Formula	Space group	System	Theory	Remark	Result
BaWTeO<sub>5</sub>F<sub>2</sub>	#14	-	DFT-r2SCAN	-	root-mean-square displacement of tellurium atoms along a at 298 K 0.094 angstrom; rms vibrational amplitude of Te in the b direction at 298 K 0.100 angstrom; r.m.s. amplitude of thermal vibration of Te along the c-axis at T = 298 K 0.082 angstrom; root-mean-square displacement of oxygen atoms along a at 298 K 0.122 angstrom; rms vibrational amplitude of O in the b direction at 298 K 0.129 angstrom; r.m.s. amplitude of thermal vibration of O along the c-axis at T = 298 K 0.112 angstrom
loellingite iron diarsenide	-	n-type conduction	r2SCAN + SOC	The undoped crystal's own electrons and holes change the coefficient by 10 μV/K or more up to 10¹⁹ per cm³ at 600 K and up to 10²⁰ at 900 K, and the second set's often at heavier doping and lower temperature too. Those values hang on the gap, and on giving electrons and holes the same relaxation time. r2SCAN usually makes a gap too narrow. HSE06 gives these bands a gap of 1.29 eV	thermopower S with 1e+18 carriers/cm³ at 300 K -609 μV/K; thermopower S with 1e+19 carriers/cm³ at 300 K -412 μV/K; thermopower S with 1e+20 carriers/cm³ at 300 K -221 μV/K; thermopower S with 1e+21 carriers/cm³ at 300 K -76 μV/K
BaLaGaO<sub>4</sub>	#19	for T = 300 K	DFT-r2SCAN	-	phononic part of the thermal conductivity for heat flow along the crystallographic a axis 2.0 W/(m K); lattice thermal conductivity along the b axis 2.0 W/(m K); lattice part of the thermal conductivity along c 2.1 W/(m K)
AgCuSb<sub>2</sub>Se<sub>4</sub>	#5	for T = 300 K	r2SCAN+rVV10	-	phonon frequency at 50% of cumulative κ<sub>lat</sub> (grain size 100 nm) 27 cm-1; phonon frequency at 90% of cumulative κ<sub>lat</sub> (grain size 100 nm) 97 cm-1